Simulation summary

1. interface between CaSi and Si(111), with segregated Be: r2SCAN with HSE06 band edges (remark: this method failed its lab check) electron barrier 0.51 eV, hole barrier 0.61 eV
2. Pm-3m SrTiO3(110) on F-43m ScAuSn(110): r2SCAN+rVV10 work of separation 1.59 J/m², shortest distance across 1.94 Å, interface dipole 0.14 eV
3. Li3P(0001) with a Pd7Se2(100) overlayer: r2SCAN+rVV10 (remark: this method failed a lab check: work of separation) work of separation 1.57 J/m²
4. Zn2SnO4(101) [spinel (111)] with a Ba3Nb2O8(0001) overlayer: r2SCAN+rVV10 work of separation 1.80 J/m², shortest distance across 1.91 Å, interface dipole -2.18 eV
5. cubic C(110) with a MgF2(100) overlayer: r2SCAN+rVV10 shortest distance across 2.80 Å
6. HfO2(010) (Pbca) with a Ti5Si3(10-10) overlayer: r2SCAN+rVV10 shortest distance across 2.01 Å, interface dipole -0.36 eV
7. amorphous Nd0.5Zr0.5O1.5N0.17/GaN insulator-semiconductor interface: r²SCAN (remark: a learned potential made the glass) insulator density 6.004 g/cm³, insulator's optical permittivity 4.510
8. Nb3Si(100) with a Hf2Si(101) overlayer: r2SCAN+rVV10 work of separation 3.79 J/m², shortest distance across 2.52 Å, contact potential -0.19 eV
9. CdSnP2(100) with a BaTe3(001) overlayer: r2SCAN+rVV10 work of separation 0.75 J/m², shortest distance across 2.50 Å, interface dipole 0.25 eV
10. Pm-3m RuAl(111) on P6222 TaGe2(0001): r2SCAN+rVV10 work of separation 4.54 J/m², shortest distance across 2.37 Å, contact potential 0.11 eV
11. Bi solute in Al at 700 K: r²SCAN free energy of segregation to grain boundaries -1.057 eV, segregation energy at the deepest site -1.462 eV, volume added per dissolved atom 19.252 Å³
12. interface between Ti3Au and GaN(10-10): r²SCAN interface energy 0.07 J/m²
13. largely disordered TiZr deposited on amorphous HfO2, interfacial oxygen 7 nm⁻²: r²SCAN (remark: a learned potential made the glass; this method failed its lab check) effective work function 3.639 eV
14. Pt_Co at the B-type CoSi2(111)/Si(111) interface, 1.95×10¹⁴ cm⁻²: r²SCAN (remark: the contact is strongly strained; an idealized interface; this method failed its lab check) energy relative to the main interface site (in place of Si, in the interior of Si) 1.24 eV, energy relative to the main interface site (in place of Si, in the first atomic layer of Si) 0.09 eV, energy relative to the main interface site (in place of Co, in the second atomic layer of CoSi2) 0.00 eV, energy relative to the main interface site (in place of Co, in the interior of CoSi2) -0.47 eV
15. InAs(110) with a NdZn(110) overlayer: r2SCAN+rVV10 shortest distance across 2.73 Å, interface dipole -0.84 eV
16. amorphous Al0.8Hf0.2O1.6/single-layer MoSe2 insulator-semiconductor interface: r2SCAN with hybrid band edges (remark: a learned potential made the glass; this method failed its lab check) electron barrier 2.006 eV, hole barrier 3.273 eV
17. B_Si substitutional impurity at the TiSi(001)∥Si(111) interface, 1.95×10¹⁴ cm⁻²: r²SCAN (remark: another sort of site lies lower; a lone dopant may differ; an idealized interface; this method failed its lab check) shift of the electron barrier (doped less clean) 0.41 eV
18. InGaP2(100) [zincblende (110)]/AgInS2(110) junction: HSE (remark: not checked against measurements) valence offset (film less substrate) 0.51 eV, conduction offset (film less substrate) 0.85 eV
19. I4/mmm TiAl3(001) on Fm-3m LaSe(100): r2SCAN+rVV10 work of separation 1.61 J/m², shortest distance across 2.52 Å, contact potential 1.98 eV
20. C2/c LaNbO4(010) on R-3m NaInSe2(01-12): r2SCAN+rVV10 work of separation 0.31 J/m², shortest distance across 3.08 Å, interface dipole 0.23 eV
21. HgCdTe2(001) [zincblende (100)]/YF3(010) junction: r2SCAN+rVV10 with HSE06 band edges valence offset (film less substrate) 5.73 eV, conduction offset (film less substrate) -4.15 eV
22. crystalline Hf3NbC4 deposited on amorphous HfO2: r²SCAN (remark: a learned potential made the glass; this method failed its lab check) effective work function 4.120 eV
23. interface between NiSi and Si(100), with segregated W: r²SCAN interface energy 1.41 J/m²
24. ZrSe3(001) with a Zn(0001) overlayer: r2SCAN+rVV10 (remark: this method failed a lab check: work of separation) work of separation 0.66 J/m²
25. F-43m CdS(110) on R-3m Sr2NI(10-14): r2SCAN+rVV10 with HSE06 band edges valence offset (film less substrate) -1.18 eV, conduction offset (film less substrate) -1.87 eV
26. crystalline Ti3HfN4 deposited on amorphous HfO2, interfacial oxygen 4.5 nm⁻²: r2SCAN with HSE06 band edges (remark: a learned potential made the glass; doubtful) hole barrier 3.34 eV
27. Ti3AlC2(0001) contact on CuAlS2(101): r2SCAN+rVV10 with HSE06 band edges (remark: this method failed a lab check: a barrier's change between two metals on one substrate) electron barrier 1.35 eV, hole barrier 1.78 eV
28. BaAu2P4(001) with a MgGeP2(110) overlayer: r2SCAN+rVV10 shortest distance across 2.18 Å
29. I-42m Zr3GeO8(001) on P-3m1 SrZn2P2(0001): r2SCAN+rVV10 work of separation 0.48 J/m², shortest distance across 2.24 Å, interface dipole -0.59 eV
30. interface of AlxGa1−xN (x = 0.8125) with InxGa1−xN (x = 0.1875), pseudomorphic on GaN(0001): HSE06 with spin–orbit coupling electron barrier from the first layer into the second -1.570 eV, calculated first layer's gap 4.669 eV, calculated second layer's gap 2.385 eV
31. CaTi2O4(001) contact on Ca5P3O12F(10-11): r2SCAN+rVV10 with HSE06 band edges (remark: this method failed a lab check: a barrier's change between two metals on one substrate) electron barrier 2.15 eV, hole barrier 5.40 eV
32. Cmc21 BaMgF4(010) on I-42d MgSiAs2(101): r2SCAN+rVV10 work of separation 0.60 J/m², shortest distance across 1.96 Å, interface dipole -0.39 eV